DFT results

HSE06 on r²SCAN geometries gives an O atom (bonded to 1 In, 1 Ga and 1 Zn; to 1 In, 2 Ga and 1 Zn without the defect; 3.15 Å from the defect) at an O vacancy holding one H (charge -1; as H on metal; the missing O was bonded to 1 In, 1 Ga and 1 Zn; nearest metals Zn at 1.5 Å, Ga at 1.6 Å, In at 2.4 Å, Ga at 3.1 Å and Zn at 3.3 Å) in non-crystalline In–Ga–Zn oxide with [In]:[Ga]:[Zn] = 1:3:2 (remark: such values missed their lab check; a learned potential made the glass; the structure isn't a minimum in HSE06; metals trap two of the electrons, and in HSE06 such forms are almost never as stable as charge +1) a NQCC C_Q for ¹⁷O of -3.31 MHz.